formula; space group; case; method; D(E) averaged from about 0.2 eV below to about 0.2 eV above E_F [states/eV per atom]
YB; No. 63; (100) slab, 7.0 Å slab; r2SCAN; 0.630
Ir4Al; -; (100) film, thickness ≈ 9 Å, indexed as {310} in the underlying cubic cell; r2SCAN; 0.813